Calculated properties

HSE06 hybrid DFT gives interstitial F near the interface of amorphous HfO2 on amorphous InGaZn4O7 (0.0 Å into the amorphous InGaZn4O7 from interface 1, bonded to 2 Hf + 1 Zn at charge -1) (remark: one site in one model; shallow levels aren't counted; includes a wider rearrangement of the stack) a stable charge across the gap of amorphous InGaZn4O7 of -1 e.